r²SCAN run on Ca3Al2N4 in C2/c finished: strongest Raman line = 244 cm-1, strongest Raman line percent of area = 13, strongest Raman line efficiency = 35 ×10⁻⁹ per cm per sr, total Raman efficiency = 260 ×10⁻⁹ per cm per sr, mean electronic permittivity = 5.05
r²SCAN run on BiAg2O3 in Pnn2 finished: strongest Raman line = 486 cm-1, strongest Raman line percent of area = 46, strongest Raman line efficiency = 71000 ×10⁻⁹ per cm per sr, total Raman efficiency = 160000 ×10⁻⁹ per cm per sr, mean electronic permittivity = 8.43